First-principles data

PBEsol gives Be9Ga2Mg (P-62m) (remark: doubtful: the cell and its end members may not have kept one structure) a mixing enthalpy with respect to P-6m2 Be3Mg and P-6m2 Be3Ga of -48.11 meV per atom.